Simulation summary

Ta(NH2)F5* → Ta(NH2)F4* + F* on the N-terminated ε-TaN(10-11) surface by rev-vdW-DF2 (remark: the path may not begin at the reactant's pose; the saddle is mainly another motion than the bond's breaking) => Ta-F bond length in the transition state (breaking bond) 2.43 Å, magnitude of the TS imaginary frequency with the slab atoms held fixed 44 cm-1, q_ads(TS), net Bader charge -1.23 e, ZPE correction to the forward barrier -0.02 eV
tetragonal hafnium silicate [I41/amd], Zn_Hf, charge -2 by DFT-r2SCAN (remark: such values missed their lab check, which had only other elements; the frozen core may make Hf's shifts 10 to 20% too large) => initial-state EB(defective) − EB(pristine) for Hf 4f, averaged over 4 atoms 3.5 Å from the defect center -0.76 eV
the aqueous conversion of [Ce(O2)(H2O)6]²⁺ (distorted dodecahedral, singlet, ligand bound by 2 O) to [Ce(O2)(H2O)5]²⁺ (pentagonal bipyramidal, singlet, ligand bound by 2 O), balanced by liquid water; ligand, in any protonation state: peroxide by LC-ωPBE-D3(BJ)/SMD//B3LYP-D4 with no outer waters (remark: not checked against measurements; a structure keeps a stray imaginary mode) => standard ΔG at 25 °C 6.8 kJ/mol
monoclinic IGZO [P2/m], Fe_Ga, Ga and Zn ordered in rows, charge +1, spin 2, about Cs symmetry, nucleus: In with 6 O at 2.13 to 2.33 Å, 3.66 Å from the atom with the most spin, mean of 2 alike by DFT-HSE06 (remark: the isotropic part lacks core polarization) => ¹¹⁵In HFC tensor principal value closest to zero 4.42 MHz, intermediate-magnitude principal value of the ¹¹⁵In hyperfine tensor 4.55 MHz, principal ¹¹⁵In hyperfine coupling constant of largest magnitude 6.67 MHz
hcp Zr bicrystal boundary of symmetric tilt type, GB plane (22-41), tilt axis [1-100] by r²SCAN + Landauer transport (remark: this method missed its lab check; may depend on the cell's size) => specific resistance 2.49 fΩ m², average electron reflection coefficient 55.0 %, Landauer conductance per unit area 0.2206 ×10¹⁵ S/m²
amorphous Ga-Zn oxide (Ga:Zn = 1:2), Ga atom (bonded to 4 O; 3.47 Å from the defect) at an O vacancy (charge 0; the missing O was bonded to 2 Ga and 1 Zn; nearest metals Ga at 1.6 Å, Ga at 1.6 Å, Zn at 2.9 Å, Zn at 3.4 Å and Zn at 3.4 Å) by LAK on r²SCAN geometries (remark: such values missed their lab check; a learned potential made the glass; includes a lasting rearrangement of the glass) => ⁷¹Ga NMR quadrupolar coupling parameter C_Q 19.3 MHz
SiHCl3* → SiHCl2* + Cl* step on the Si-terminated IrSi(011) slab (axes b < a < c) by harmonic transition-state theory on RPBE//rev-vdW-DF2 (remark: the path may rise further; only an estimate, as no saddle converged; the reactant is unbound in this method, so this means little) => log10 kf(200 °C) in s⁻¹ 10.3, log10 kf(300 °C) in s⁻¹ 10.6, log10 kf(400 °C) in s⁻¹ 10.8
gas-phase dissociation Mg(NEtMe)(OH)⁺ → Mg(OH) + NEtMe⁺ (rearranged) by ωB97M-V//ωB97X-D3(BJ) (remark: not checked against measurements) => dissociation energy D_0 0.93 eV
gas-phase reaction HfH4 + H2S → HfH3(SH) + H2 by transition-state theory on ωB97M-V//PBE0-D3(BJ) (remark: not checked against measurements; the reactants first form a complex; the barrier from the reactants' complex may be much higher) => log10 of the reaction frequency per molecule (s⁻¹) in 100 Pa of co-reactant at 200 °C 6.4, log10 of the reaction frequency per molecule (s⁻¹) in 100 Pa of co-reactant at 300 °C 6.0, log10 of the reaction frequency per molecule (s⁻¹) in 100 Pa of co-reactant at 400 °C 5.8
w-Al0.67Sc0.33N with 4.17% of the anion sites occupied by C and 4.17% by O, stress-free, one quasi-random Al32Sc16C2N44O2 cell by DFT-HSE06 (remark: the same calculation in r2SCAN+rVV10 missed its lab check) => εxx^∞ (x ⊥ c) 4.79, ε∞ parallel to c 5.10
amorphous Si2N2O at surface coverages of 1.7 nm⁻² for NH2, 3.4 nm⁻² for OH and 3.4 nm⁻² for NH, band of the antisymmetric Si-N stretch of NH bonded to two Si (mixed with the Si-O stretch of OH bonded to Si; 2 modes per cell), 1.2 nm² cell by DFT-PBEsol (remark: one small patch, and a learned potential made the glass) => ⟨d⟩ of the stretching bonds 1.721 Å
the reaction H2* → 2 H* on Ru(0001) precovered with 1.3 cymene per nm², 1.59 nm² cell, cymene: p-cymene by harmonic transition-state theory on rev-vdW-DF2 (remark: this method missed its lab check on clean surfaces' barriers) => 300 °C reverse rate constant per site at unit coverages, log10(k/s⁻¹) 6.6, log₁₀ of the reaction probability per gas-surface collision at 300 °C, without blocking by the layer 0.0
heavily germanium-doped ZnO (P63mc, 2.78% of the zinc replaced, 1.2×10²¹ dopant atoms/cm³), periodic array of neutral dopants, at the undoped r2SCAN lattice, no spin-orbit coupling by TASK on r²SCAN geometries (remark: the same calculation in HSE06 missed its lab check; the Fermi level is uncertain) => EF − E_VBM 3.427 eV, absorption-edge blueshift 1.579 eV
tetragonal titanium trialuminide [I4/mmm], substitutional Ti on the Al sublattice paired with a single Al vacancy, D022 structure by DFT-r2SCAN (remark: not checked against measurements; its lowest form is Ti vacancy plus 2 × Ti on Al's site; uses lower magnetic states in which it wasn't relaxed) => migration volume along c 5.8 Å^3, Vineyard attempt frequency along c 14 THz, absolute value of the imaginary vibrational frequency at the transition state for the jump along the c axis 4.8 THz
TiC [Fm-3m], randomly placed H atoms on C sites, 5.8 per 100 lattice sites, or 12% of the C sites by DFT-PBEsol => RMS atomic displacement from lattice sites 0.06 Å, largest principal strain against the perfect crystal at equal volume (in any cell, uncertain by up to 2 points) 0.2 %
monoclinic hafnium oxide [P21/c], C_O–Si_Hf center, charge +1, spin 1/2, on the O site with 4 Hf at a mean 2.20 Å, about C1 symmetry, nucleus: Hf with 7 O at 2.01 to 2.37 Å, 3.37 Å from the atom with the most spin by PBEsol on HSE06 geometries (remark: this charge is never the stable one; the isotropic part lacks core polarization) => isotropic hyperfine coupling constant of ¹⁷⁷Hf 11.7 MHz, ¹⁷⁷Hf dipolar HFC A_dip (A∥ = A_iso + 2A_dip) 1.79 MHz